Simulation summary

RPBE//rev-vdW-DF2 predicts that Ir(EtCp)(chd) adsorbed on Ir(211) (chd: 1,3-cyclohexadiene) (remark: the same calculation in rev-vdW-DF2 missed its lab check on binding energies) has a harmonic free energy of adsorption at 10 Pa (200 °C) of -0.46 eV, a harmonic free energy of adsorption at 10 Pa (300 °C) of -0.14 eV and a harmonic free energy of adsorption at 10 Pa (400 °C) of 0.17 eV.

r²SCAN+rVV10//rev-vdW-DF2 predicts that cyclo[CH$_2$CH$_2$CH$_2$CH$_2$CH$_2$CH$_2$]* on Rh(211) (remark: the same calculation in rev-vdW-DF2 missed its lab check on binding energies; the slab's lower magnetic state isn't used) has a harmonic free energy of adsorption at 10 Pa (200 °C) of 0.08 eV, a harmonic free energy of adsorption at 10 Pa (300 °C) of 0.32 eV and a harmonic free energy of adsorption at 10 Pa (400 °C) of 0.54 eV.

optB88-vdW//rev-vdW-DF2 gives CH$_3$Br adsorbed on the N/Ti-terminated TiN(100) surface (remark: the same calculation in rev-vdW-DF2 missed its lab check on binding energies) a harmonic free energy of adsorption at 10 Pa (200 °C) of 0.53 eV, a harmonic free energy of adsorption at 10 Pa (300 °C) of 0.75 eV and a harmonic free energy of adsorption at 10 Pa (400 °C) of 0.96 eV.

r²SCAN+rVV10//rev-vdW-DF2 predicts that MoOI* on Si-terminated t-MoSi$_2$(112) (remark: the same calculation in rev-vdW-DF2 missed its lab check on binding energies) has a harmonic free energy of adsorption at 10 Pa (200 °C) of -4.44 eV, a harmonic free energy of adsorption at 10 Pa (300 °C) of -4.14 eV and a harmonic free energy of adsorption at 10 Pa (400 °C) of -3.84 eV.

optB88-vdW//rev-vdW-DF2 predicts that cyclo[CH2CH2CH2CH2CHCH] adsorbed on Ru(10-11) (remark: the same calculation in rev-vdW-DF2 missed its lab check on binding energies) has a harmonic free energy of adsorption at 10 Pa (200 °C) of -0.38 eV, a harmonic free energy of adsorption at 10 Pa (300 °C) of -0.11 eV and a harmonic free energy of adsorption at 10 Pa (400 °C) of 0.15 eV.

r²SCAN+rVV10//rev-vdW-DF2 gives MoO2Cl adsorbed on Si-terminated Mo3Si(110) (remark: the same calculation in rev-vdW-DF2 missed its lab check on binding energies) a harmonic free energy of adsorption at 10 Pa (200 °C) of -3.03 eV, a harmonic free energy of adsorption at 10 Pa (300 °C) of -2.73 eV and a harmonic free energy of adsorption at 10 Pa (400 °C) of -2.43 eV.

r²SCAN+rVV10//rev-vdW-DF2 gives adsorbed CH$_3$ on Al-terminated Al$_3$Ti(110) (remark: the same calculation in rev-vdW-DF2 missed its lab check on binding energies) a harmonic free energy of adsorption at 10 Pa (200 °C) of -0.63 eV, a harmonic free energy of adsorption at 10 Pa (300 °C) of -0.41 eV and a harmonic free energy of adsorption at 10 Pa (400 °C) of -0.20 eV.

RPBE//rev-vdW-DF2 gives CH$_3$CHCH$_2$ adsorbed on the Mo(111) surface (remark: the same calculation in rev-vdW-DF2 missed its lab check on binding energies) a harmonic free energy of adsorption at 10 Pa (200 °C) of 0.72 eV, a harmonic free energy of adsorption at 10 Pa (300 °C) of 0.99 eV and a harmonic free energy of adsorption at 10 Pa (400 °C) of 1.26 eV.